First-principles data

Compound & Space group & Case & Theory & Result \\
\hline
Zr$_2$Sn$_3$Se$_{10}$ & C2/m & (100) plane strained biaxially by +3% & PBE+D3(BJ) & largest Se–ligand distance in the first coordination shell 2.786 Å; (100) out-of-plane strain -2.907 % \\
Pb$_2$SiSe$_4$ & P2$_1$/c & +2% axial strain in the [001] direction & DFT (r2SCAN) & largest Se–ligand distance in the first coordination shell 2.291 Å; ⟨ε$_⊥$⟩ -0.708 % \\